First-principles data

gas-phase reaction Al(NiPr2)3 → Al(NiPr2)2 + NiPr2 / a collision-limit estimate on r2SCAN-D4//PBE0-D3(BJ) (remark: not checked against measurements) / upper-limit estimate of log10(k∞ / s⁻¹) at T = 200 °C -14.0 / upper-limit estimate of log10(k∞ / s⁻¹) at T = 300 °C -7.8 / upper-limit estimate of log10(k∞ / s⁻¹) at T = 400 °C -3.5